Calculated properties

rhombohedral NbMn2C2 (R-3m)
functional: r2SCAN meta-GGA
E_f: -0.23 eV/atom

Ni3HfO5 (Cm)
functional: r²SCAN+U
largest atom-resolved magnetic moment: 1.66 μ_B
net magnetization: 0.00 T
energy of the lowest non-ferromagnetic order relative to the ferromagnetic state: -60 meV per magnetic atom